First-principles data

1. Cs4ICl3 (space group Cmmm, orthorhombic): r2SCAN + spin-orbit coupling valence-band spin splitting 0.00 meV, coefficient α of the SOC-induced valence-band spin splitting 0.00 eV Å, conduction-band spin splitting Δc 0.00 meV, conduction-band spin-splitting coefficient α 0.00 eV Å